{"compound": "KRuO3", "space_group": "Pm-3m", "method": "HSE06", "K_0 [GPa]": 202}
{"compound": "Hf6MnAs2", "space_group": "P-62m", "method": "PET-OMat-S (machine-learned potential)", "K_0 [GPa]": 129}
{"compound": "Rb2TeCl4I2", "space_group": "I4/m", "system": "in the Cs2TeCl4I2 lattice", "method": "PBEsol", "K_0 [GPa]": 8}
{"compound": "Na2LaYS4", "space_group": "I-4m2", "method": "PBEsol", "K_0 [GPa]": 52}